{"formula": "Br3GeH4N", "sg": "R3", "xc": "r2SCAN+rVV10", "density [g/cm³]": 3.12, "energy above competing phases [meV/atom]": 7, "cohesive energy [eV/atom]": 3.10}